Calculated properties

1. amorphous InGaZnO4, O atom (bonded to 1 In, 1 Ga and 2 Zn; to 1 Ga and 2 Zn without the defect; 2.64 Å from the defect) at an O vacancy holding two H (charge 0; as two H on metals; the missing O was bonded to 3 In and 1 Zn; nearest metals Zn at 1.9 Å, In at 2.2 Å, In at 2.2 Å, In at 2.3 Å and Zn at 3.0 Å): LAK on r2SCAN geometries (remark: such values missed their lab check; a learned potential made the glass) NQCC C_Q for ¹⁷O -1.49 MHz